At the r2SCAN level, the (010) facet of triclinic Ni7PdSi8 (space group P-1) (Si-terminated, with Ni and Ni beneath and, on the other side, Ni-terminated, with Si, Si, Ni, Si and Pd beneath) shows a mean surface energy of 1.84 J/m² and a mean tensile surface stress averaged over directions of 2.1 N/m.
At the r2SCAN level, the (11-21) facet of hexagonal TmMgGa (space group P-62m) (terminated by 2 Ga, with 2 Tm beneath and, on the other side, MgGa-terminated, with Tm beneath) shows a mean surface energy of 1.24 J/m² and a mean tensile surface stress averaged over directions of 0.6 N/m.
According to r2SCAN+rVV10, the (13-3) facet of monoclinic Hg2CdS3 (space group Cc) (Hg2CdS3-terminated, with Hg2CdS3 beneath) has a mean surface energy of 0.44 J/m² and a mean tensile surface stress averaged over directions of 0.2 N/m.
According to r2SCAN+rVV10, the (01-18) facet of rhombohedral ordered CdTe0.5Se0.5 (space group R3m) (Cd2TeSe-terminated, with Cd2TeSe beneath) has a mean surface energy of 0.39 J/m² and a mean tensile surface stress averaged over directions of 0.3 N/m.
According to r2SCAN, the (001) surface of Hf2Zn (space group I4/mmm) (ending in Zn over Hf and, on the other side, ending in Hf over Hf) has a mean surface energy of 1.77 J/m² and a mean tensile surface stress averaged over directions of 1.8 N/m.
According to r2SCAN+rVV10, the (10-11) facet of rhombohedral ordered Hg0.5Cd0.5Te0.5Se0.5 (space group R3m) (Te-terminated, with Cd beneath and, on the other side, Hg-terminated, with Se beneath) has a mean surface energy of 0.59 J/m² and a mean tensile surface stress averaged over directions of 0.0 N/m.
At the r2SCAN level, the (0001) facet of rhombohedral Zr6CN3 (space group R3) (N-terminated, with 3 Zr, N and C beneath and, on the other side, N-terminated, with 3 Zr and C beneath) shows a mean surface energy of 2.46 J/m² and a mean tensile surface stress averaged over directions of -1.6 N/m.
At the r2SCAN level, the (100) surface of K2Sn2O3 (space group I213) (ending in O over Sn4O2 and, on the other side, ending in K4O2 over O) (remark: The ionisation energy lies outside the usual range, so it may be wrong) shows a mean surface energy of 0.53 J/m², an empty surface states below conduction bottom of 1.25 eV and a mean tensile surface stress averaged over directions of 0.0 N/m.
According to r2SCAN+rVV10, the (10-14) surface of Ge4Te3Se (space group R3m) (ending in half a plane of Te over 2 Ge and, on the other side, ending in half a plane of Te over Se) has a mean surface energy of 0.38 J/m² and a mean tensile surface stress averaged over directions of 0.3 N/m.
At the r2SCAN level, the (100) facet of tetragonal Pd5AlGe (space group P4/mmm) (Pd3Ge-terminated, with Pd2Al beneath and, on the other side, Pd2Al-terminated, with Pd3Ge beneath) shows a mean surface energy of 1.51 J/m² and a mean tensile surface stress averaged over directions of 1.4 N/m.
At the r2SCAN level, the (10-10) surface of BaLaPd4Sn2 (space group P-6m2) (ending in half a plane of BaPd2 over LaPd2 and, on the other side, ending in half a plane of BaPd2 over 2 Sn) shows a mean surface energy of 1.05 J/m² and a mean tensile surface stress averaged over directions of 0.6 N/m.
According to r2SCAN, the (100) facet of orthorhombic Al4SnO7 (space group Pmn2_1) (SnO-terminated, with AlO beneath and, on the other side, AlO-terminated, with O beneath) has a mean surface energy of 1.06 J/m², an empty surface states below conduction bottom of 0.57 eV and a mean tensile surface stress averaged over directions of -0.4 N/m.